Computed values

crystal & case & method & remark & bond length averaged over the stretching bonds [Å] & bond-parallel Cartesian force constant k$_∥$ between the two bonded atoms [eV/Å²] & band composition (share of the assigned motion) [%] \\
\hline
α-cristobalite SiO2(101) with 4.9 single silanols per nm² & band of the Si-O stretch of OH bonded to Si and Y (one mode per cell) at the reacting site after the step Y-O-H* + HfCl4 → Y-O-HfCl3* + HCl (earlier: YCp3 binds at O-H and loses Cp as CpH, then H2O replaces the grafted group's Cp with OH, releasing CpH (twice)), 1.6 nm² cell & r2SCAN+rVV10 & one OH had gained or lost an atom beforehand, which the equation doesn't show; the product may have lower forms & 1.645 & 23.4 & 79 \\